Simulation summary

r2SCAN run on La4Be61Si6 (P3) finished: crystal density = 2.91 g/cm^3, energy relative to the most stable decomposition products = 54 meV/atom, E_coh = 3.95 eV atom⁻¹, N(EF) = 0.12 per eV per atom
r²SCAN+rVV10 run on ordered K0.5Na0.5AlTeS (C2/c) finished: magnetic moment per atom = 0.00 μ_B/atom